Simulation summary

## tantalum monocarbide (TaC) [Fm$\bar{3}$m], I bound to the C vacancy
PBEsol on rescaled r2SCAN geometries results
remark: not checked against measurements; the small cell strains the interstitial, raising its energy; the small cell strains the trapped impurity, raising its energy
base-10 logarithm of the number of vacancies per host atom needed to bind half of the iodine atoms at 100 °C: -71.5
base-10 logarithm of the number of vacancies per host atom needed to bind half of the iodine atoms at 400 °C: -39.3
base-10 logarithm of the number of vacancies per host atom needed to bind half of the iodine atoms at 800 °C: -24.3